With r²SCAN on HSE06 geometries, we obtain for the V_B-O_N associate in c-BN (charge 0, spin 1, about C3v symmetry, nucleus: B with 4 N at 1.56 Å, 2.89 Å from the atom with the most spin, mean of 3 alike) (remark: in a test radical the isotropic part was over 25% off the all-electron value) an isotropic ¹¹B hyperfine coupling constant of -1.39 MHz and a b(¹¹B) (A∥ = a + 2b) of 0.37 MHz.